La2CdO4 (Fd-3m)
functional: HSE06
calculated lowest direct bandgap: 3.63 eV

tetragonal Cd2GeS4 (I-4, #82)
functional: HSE06
calculated lowest direct bandgap: 2.83 eV

orthorhombic InVO4
functional: HSE06
calculated lowest direct bandgap: 4.71 eV
calculated SOC-corrected band gap: 4.71 eV

La2Si3O9 (P-1)
functional: r²SCAN0
calculated lowest direct bandgap: 7.26 eV
D_calc: 3.94 g/cc
energy above the convex hull of competing phases: 146 meV per atom

tetragonal Rb2AlF5 (P4/mmm, #123)
functional: HSE06
calculated lowest direct bandgap: 8.38 eV

rhombohedral K2Mg(CO3)2 (R-3m, #166)
functional: HSE06
calculated lowest direct bandgap: 6.09 eV

tetragonal ZnScGaO4 (P4122, #91)
functional: HSE06
calculated lowest direct bandgap: 5.12 eV

CuPt-ordered Ga0.5Al0.5As
functional: r²SCANh
calculated lowest direct bandgap: 1.86 eV
calculated SOC-corrected band gap: 1.75 eV
D_calc: 4.51 g/cc
energy above the convex hull of competing phases: 4 meV per atom